DFT results

zinc-blende Ge$_{0.5}$Si$_{0.5}$, Ga-for-Si substitution, ordered model, charge -1 by r2SCAN meta-GGA -> isotropic on-site force constant of Ga 10.9 eV/Å²